First-principles data

r2SCAN+rVV10 predicts that the Mo(110)/w-Al<sub>0.67</sub>Sc<sub>0.33</sub>N(0001)/Mo(110) capacitor in short circuit (8 cation planes thick, ordered alloy with zigzag chains of the rarer cation, bcc Mo strained to fit the film, abrupt single-domain model, with 1/3 H added for each outermost cation at its top interface, polarized away from the top interface, at the interface that the polarization points away from) (remark: not checked against measurements) has a number of contacts from film H to electrode Mo, normalized by interface area of 10.9 per nm², a shortest contact distance between film H and electrode Mo atoms of 1.82 Å, an average H(film)–Mo(electrode) contact distance of 1.87 Å, a number of contacts from film N to electrode Mo, normalized by interface area of 18.1 per nm², a shortest contact distance between film N and electrode Mo atoms of 2.08 Å and an average N(film)–Mo(electrode) contact distance of 2.37 Å.